Simulation summary

crystal & symmetry & theory & result \\
\hline
LiTlCrO4 & P63 & r²SCAN & Cr–O nearest-neighbor distance 1.64 Å; Li–O nearest-neighbor distance 1.92 Å; Tl–O nearest-neighbor distance 2.75 Å \\
Pd$_6$AgBi & P4/mmm, tetragonal & r²SCAN & Pd–Pd nearest-neighbor distance 2.79 Å; Pd–Ag nearest-neighbor distance 2.82 Å; Pd–Bi nearest-neighbor distance 2.82 Å \\
AgTiO(PO$_4$) & C2/c, monoclinic & r²SCAN & P–O nearest-neighbor distance 1.54 Å; Ti–O nearest-neighbor distance 1.86 Å; Ag–O nearest-neighbor distance 2.28 Å \\
VIr$_2$Zn$_2$ & Cmmm, orthorhombic & r²SCAN & V–Ir nearest-neighbor distance 2.59 Å; Zn–Zn nearest-neighbor distance 2.63 Å \\
Cu$_3$SbS$_2$ & C2/m, monoclinic & r²SCAN & Cu–S nearest-neighbor distance 2.22 Å; Cu–Sb nearest-neighbor distance 2.56 Å \\
LaCu$_2$Ag & R$\bar{3}$m, rhombohedral & r²SCAN & Cu–Ag nearest-neighbor distance 2.61 Å; La–Cu nearest-neighbor distance 2.92 Å \\
FrGaS$_2$ & C2/c, monoclinic & r²SCAN+rVV10 & Ga–S nearest-neighbor distance 2.28 Å; Fr–S nearest-neighbor distance 3.69 Å \\
CsNpRuS$_3$ & P2$_1$/m, monoclinic & r²SCAN+rVV10 & Ru–S nearest-neighbor distance 2.30 Å; Np–S nearest-neighbor distance 2.72 Å; Cs–S nearest-neighbor distance 3.48 Å \\
Ti$_2$Fe$_3$Sb$_2$ & R3m, rhombohedral & r²SCAN & Fe–Sb nearest-neighbor distance 2.56 Å; Ti–Fe nearest-neighbor distance 2.56 Å \\
ZrRu$_3$Ga$_2$ & P$\bar{3}$m1, trigonal & r²SCAN & Ru–Ga nearest-neighbor distance 2.59 Å; Zr–Ru nearest-neighbor distance 2.64 Å \\
Cs$_4$HgSb$_2$ & R$\bar{3}$m, rhombohedral & r²SCAN+rVV10 & Hg–Sb nearest-neighbor distance 2.66 Å; Cs–Sb nearest-neighbor distance 3.78 Å; Cs–Hg nearest-neighbor distance 3.94 Å \\
CoCr2Ti3(PO4)6 & P1 & r²SCAN+U & P–O nearest-neighbor distance 1.48 Å; Ti–O nearest-neighbor distance 1.86 Å; Co–O nearest-neighbor distance 1.99 Å; Cr–O nearest-neighbor distance 2.08 Å \\